According to MN15-L, Hf2Sn (space group No. 139) (-1.5% biaxial strain in the (001) plane) has a Fermi-surface average of vF of 3.421 10⁵ m/s.
According to GGA-PBEsol, SbB2NAs2 (space group Imm2) has an atomic volume of 15 A^3/atom.